Calculated properties

* ZrWSe5 in I4mm: GFN1-xTB (tight binding) V/N 39.6 A^3/atom
* SnSi4Ge5 in I-4, +1.6% uniaxial strain along [001]: PET-OMat-S (machine-learned potential) E_strained − E_unstrained 1.591 meV/atom, uniaxial stress σ (positive in tension) 1.402 GPa